DFT results

crystal  symmetry  system  experiment  functional  remark  result
AuSnSb  F-43m, No. 216  -  -  optB88-vdW  -  Poisson's ratio (Hill average) 0.440; longitudinal speed of sound in a polycrystal 2.876 km/s; transverse speed of sound in a polycrystal 0.944 km/s; elastic Debye temperature 105.9 K
TaRuPd<sub>4</sub>  F-43m, No. 216  keeping the TaRuNi<sub>4</sub> lattice  -  GGA-PBEsol  -  Poisson's ratio (Hill average) 0.345; longitudinal speed of sound in a polycrystal 7.798 km/s; transverse speed of sound in a polycrystal 3.792 km/s; elastic Debye temperature 557.0 K
oxide argyrodite Li<sub>6</sub>PO<sub>5</sub>Br  -  -  -  GGA-PBEsol  -  Poisson's ratio (Hill average) 0.272; longitudinal speed of sound in a polycrystal 6.333 km/s; transverse speed of sound in a polycrystal 3.543 km/s; elastic Debye temperature 529.8 K
Sr3SnSe  Pm-3m  -  -  r²SCAN  -  Poisson's ratio (Hill average) 0.225; longitudinal speed of sound in a polycrystal 3.900 km/s; transverse speed of sound in a polycrystal 2.324 km/s; elastic Debye temperature 226.0 K
HfSb  P2<sub>1</sub>3, No. 198  -  -  r²SCAN  -  Poisson's ratio (Hill average) 0.277; longitudinal speed of sound in a polycrystal 4.204 km/s; transverse speed of sound in a polycrystal 2.334 km/s; elastic Debye temperature 275.9 K
Co<sub>2</sub>InGe  Fm-3m, No. 225  -  -  r²SCAN  doubtful  Poisson's ratio (Hill average) 0.461
rock-salt BaS  -  -  -  r²SCAN  -  Poisson's ratio (Hill average) 0.256; longitudinal speed of sound in a polycrystal 4.319 km/s; transverse speed of sound in a polycrystal 2.472 km/s; elastic Debye temperature 254.5 K
MgNbOsAl  F-43m, No. 216  -  -  GGA-PBEsol  -  Poisson's ratio (Hill average) 0.306; longitudinal speed of sound in a polycrystal 5.675 km/s; transverse speed of sound in a polycrystal 3.000 km/s; elastic Debye temperature 401.8 K
Mg2C  Fm-3m  -  -  GGA-PBEsol  -  Poisson's ratio (Hill average) 0.162; longitudinal speed of sound in a polycrystal 9.051 km/s; transverse speed of sound in a polycrystal 5.749 km/s; elastic Debye temperature 794.7 K
C15 NbCo2  Fd-3m  -  Debye temperature 495 K (MgCu2 type, calorimetric, extrapolated to 0 K)  vdW-DF  -  Poisson's ratio (Hill average) 0.292; longitudinal speed of sound in a polycrystal 6.381 km/s; transverse speed of sound in a polycrystal 3.456 km/s; elastic Debye temperature 486.8 K
Ti<sub>2</sub>TaNbCo<sub>2</sub>Al<sub>10</sub>  I4/mmm, No. 139  -  -  MACE-MPA-0 (machine-learned potential)  -  Poisson's ratio (Hill average) 0.315; longitudinal speed of sound in a polycrystal 6.288 km/s; transverse speed of sound in a polycrystal 3.271 km/s; elastic Debye temperature 439.5 K
RuIr3  Pm-3m  -  -  r²SCAN  -  Poisson's ratio (Hill average) 0.228; longitudinal speed of sound in a polycrystal 5.916 km/s; transverse speed of sound in a polycrystal 3.513 km/s; elastic Debye temperature 479.4 K
PtSTe  F-43m, No. 216  -  -  HSE  -  Poisson's ratio (Hill average) 0.281; longitudinal speed of sound in a polycrystal 3.306 km/s; transverse speed of sound in a polycrystal 1.825 km/s; elastic Debye temperature 207.1 K
Hf<sub>7</sub>AlN<sub>2</sub>  Fm-3m, No. 225  -  -  GGA-PBEsol  -  Poisson's ratio (Hill average) 0.295; longitudinal speed of sound in a polycrystal 4.594 km/s; transverse speed of sound in a polycrystal 2.477 km/s; elastic Debye temperature 318.3 K
Ba<sub>2</sub>ZrTaO<sub>6</sub>  Fm-3m, No. 225  -  -  HSE  -  Poisson's ratio (Hill average) 0.276; longitudinal speed of sound in a polycrystal 6.353 km/s; transverse speed of sound in a polycrystal 3.532 km/s; elastic Debye temperature 484.0 K
Cs<sub>3</sub>SF  Pm-3m, No. 221  -  -  DFT-LDA  -  Poisson's ratio (Hill average) 0.319; longitudinal speed of sound in a polycrystal 3.227 km/s; transverse speed of sound in a polycrystal 1.664 km/s; elastic Debye temperature 175.7 K
gamma-CuI  F-43m, No. 216  -  longitudinal speed of sound 2.797 km/s (zincblende, single crystal, 300 K, Hill average of single-crystal constants, ultrasonic pulse), Debye temperature 181 K (zincblende)  LDA+U  -  Poisson's ratio (Hill average) 0.358; longitudinal speed of sound in a polycrystal 3.437 km/s; transverse speed of sound in a polycrystal 1.616 km/s; elastic Debye temperature 183.1 K
FeCo<sub>2</sub>Ga  P4/mmm, No. 123  -  -  DFT-LDA  -  Poisson's ratio (Hill average) 0.339; longitudinal speed of sound in a polycrystal 6.015 km/s; transverse speed of sound in a polycrystal 2.969 km/s; elastic Debye temperature 448.5 K
Pt<sub>7</sub>Si  Fm-3m, No. 225  -  -  GGA-PBEsol  -  Poisson's ratio (Hill average) 0.395; longitudinal speed of sound in a polycrystal 4.244 km/s; transverse speed of sound in a polycrystal 1.771 km/s; elastic Debye temperature 243.0 K
MgTiF<sub>6</sub>  R-3, No. 148  -  -  GGA-PBEsol  -  Poisson's ratio (Hill average) -0.006; longitudinal speed of sound in a polycrystal 4.645 km/s; transverse speed of sound in a polycrystal 3.295 km/s; elastic Debye temperature 438.3 K
W<sub>6</sub>IrRh  Pm-3, No. 200  -  -  GGA-PBEsol  -  Poisson's ratio (Hill average) 0.319; longitudinal speed of sound in a polycrystal 5.165 km/s; transverse speed of sound in a polycrystal 2.664 km/s; elastic Debye temperature 357.8 K
Mg<sub>6</sub>SnO<sub>8</sub>  Fm-3m, No. 225  -  -  GGA-PBEsol  -  Poisson's ratio (Hill average) 0.213; longitudinal speed of sound in a polycrystal 7.888 km/s; transverse speed of sound in a polycrystal 4.765 km/s; elastic Debye temperature 718.5 K
LiMgPdSn-type CrFeCoGe  -  -  -  GGA-PBEsol  -  Poisson's ratio (Hill average) 0.373
YGaCl<sub>6</sub>  Fm-3m, No. 225  -  -  GGA-PBEsol  -  Poisson's ratio (Hill average) 0.300; longitudinal speed of sound in a polycrystal 5.330 km/s; transverse speed of sound in a polycrystal 2.848 km/s; elastic Debye temperature 303.5 K
Ba<sub>4</sub>Co  Pm-3m, No. 221  -  -  GGA-PBEsol  -  Poisson's ratio (Hill average) 0.234; longitudinal speed of sound in a polycrystal 2.384 km/s; transverse speed of sound in a polycrystal 1.404 km/s; elastic Debye temperature 132.4 K
RbKZnTe  F-43m  -  -  AM05+U  -  Poisson's ratio (Hill average) 0.245; longitudinal speed of sound in a polycrystal 2.591 km/s; transverse speed of sound in a polycrystal 1.506 km/s; elastic Debye temperature 149.0 K
Y4NO3  Pm-3m  -  -  GAM  -  Poisson's ratio (Hill average) 0.238; longitudinal speed of sound in a polycrystal 6.461 km/s; transverse speed of sound in a polycrystal 3.788 km/s; elastic Debye temperature 512.6 K
Hf<sub>3</sub>NbN  Pm-3m, No. 221  -  -  GGA-PBEsol  -  Poisson's ratio (Hill average) 0.269; longitudinal speed of sound in a polycrystal 4.938 km/s; transverse speed of sound in a polycrystal 2.775 km/s; elastic Debye temperature 357.0 K
cubic CaSiO<sub>3</sub> perovskite  Pm-3m, No. 221  -  CaSiO3 (wollastonite, P-1): longitudinal speed of sound 7.48 km/s, transverse speed of sound 4.26 km/s, Debye temperature 594 K (from elastic constants)  GAM  -  Poisson's ratio (Hill average) 0.231; longitudinal speed of sound in a polycrystal 9.740 km/s; transverse speed of sound in a polycrystal 5.764 km/s; elastic Debye temperature 900.7 K
Rb<sub>3</sub>CoH<sub>6</sub>  Fm-3m, No. 225  -  -  DFT-LDA  -  Poisson's ratio (Hill average) 0.249; longitudinal speed of sound in a polycrystal 3.797 km/s; transverse speed of sound in a polycrystal 2.196 km/s; elastic Debye temperature 300.1 K
HfBi  P2<sub>1</sub>3, No. 198  -  -  r²SCAN  -  Poisson's ratio (Hill average) 0.316; longitudinal speed of sound in a polycrystal 3.447 km/s; transverse speed of sound in a polycrystal 1.788 km/s; elastic Debye temperature 206.9 K
CrMo<sub>3</sub>  Fm-3m, No. 225  P = 5 GPa  -  r²SCAN  -  Poisson's ratio (Hill average) 0.301; longitudinal speed of sound in a polycrystal 6.883 km/s; transverse speed of sound in a polycrystal 3.673 km/s; elastic Debye temperature 502.5 K